First-principles data

When OH adsorbate on the clean (0001) surface of rhenium (coverage 0.95 × 10¹⁴ cm⁻², molecular state) is calculated with vdW-DF2, the shortest bond from adsorbate O to surface Re is 2.23 Å.